Calculated properties

Within transition-state theory on HSE06-D3(BJ)//r²SCAN+rVV10, (cyclopentadienyl)tris(dimethylamido)hafnium adsorbed on a full inhibitor layer of 1-octanethiol (bound by OctSH + OH* → C8H17S* + H2O; 4.2 per nm²), less one molecule per cell, on amorphous HfO2 with 6.7 OH/nm² (cell footprint 1.19 nm²) (remark: not checked against measurements; one patch of a glass that a learned potential made; with estimated vibrations) is found to have a Arrhenius activation energy of molecular desorption (250 °C) of 0.75 eV, a log10 of the rate constant of molecular desorption in s⁻¹ (150 °C) of 10.1, a log10 of the rate constant of molecular desorption in s⁻¹ (250 °C) of 11.9 and a log10 of the rate constant of molecular desorption in s⁻¹ (350 °C) of 13.0.